Simulation summary

| Compound | Symmetry | Method | Shear modulus of elasticity [GPa] | Young's modulus (Y) [GPa] |
|---|---|---|---|---|
| Be3 Ni1 | Pm-3m | r²SCAN | 74 | 191 |
| TaNiGa | P63/mmc | r²SCAN | 78 | 207 |
| CaHf2O5 | P21/c | r²SCAN | 110 | 277 |
| Fe2 Mg1 O6 Pd1 | R3 | r²SCAN+U | 86 | 224 |
| N16 W4 Y7 Zr1 | P-1 | r²SCAN | 68 | 176 |
| O6 Rh2 Te1 | Pnnm | r²SCAN | 108 | 276 |
| Sr3Ca6Sn2GeS12 | Pmm2 | r²SCAN+rVV10 | 34 | 86 |
| K3C4S | R-3m | r²SCAN+rVV10 | 27 | 65 |
| B4 W1 Y1 | Pbam | r²SCAN+rVV10 | 209 | 482 |
| La2TiVO6 | P21/c | r²SCAN+U | 82 | 212 |
| Cu1 Ga1 Hg2 Mg1 Te5 | C2 | r²SCAN | 17 | 46 |
| Ga2 Ge1 Te1 | I-42d | r²SCAN | 33.6 | 83.3 |
| B1 N1 Sc3 | R-3m | PBEsol | 68 | 170 |
| Cs2WO2F4 | Cm | r²SCAN | 12 | 31 |
| Be1 Ru1 Si1 | Fdd2 | r²SCAN | 157 | 385 |
| Be1 S3 Si1 | P42/mcm | r²SCAN | 36 | 90 |